Computed values

crystal  theory  remark  calculated Tauc gap [eV]  refractive index at 633 nm
amorphous ZrO₂–Ta₂O₅–HfO₂ (70.5 mol% ZrO₂, 13.6 mol% Ta₂O₅, 15.9 mol% HfO₂)  r2SCAN with HSE06's shift  a learned potential made the glass  4.95  2.180
amorphous HfO₂–La₂O₃–Y₂O₃–BaO (60.6 mol% HfO₂, 19.4 mol% La₂O₃, 9.7 mol% Y₂O₃, 10.3 mol% BaO)  r2SCAN with HSE06's shift  a learned potential made the glass  5.40  2.028
amorphous ZrO₂–Ta₂O₅ (78 mol% ZrO₂, 22 mol% Ta₂O₅)  r2SCAN with HSE06's shift  a learned potential made the glass  4.81  2.189
amorphous Si₀.₈₆B₀.₁₄O₁.₇₉N₀.₀₉  r2SCAN with HSE06's shift  a learned potential made the glass  7.03  1.496
amorphous Si50Al36Ti14 oxide  r2SCAN with HSE06's shift  a learned potential made the glass  4.64  1.648
amorphous Al₂O₃–Li₂O–SiO₂ (64.5 mol% Al₂O₃, 22.4 mol% Li₂O, 13.1 mol% SiO₂)  r2SCAN with HSE06's shift  a learned potential made the glass  5.71  1.621
amorphous Zr56Al44 oxide  r2SCAN with HSE06's shift  a learned potential made the glass  5.30  1.997
amorphous In₂O₃–ZnO–WO₃ (36.1 mol% In₂O₃, 49 mol% ZnO, 15 mol% WO₃)  r2SCAN with HSE06's shift  a learned potential made the glass  2.77  2.113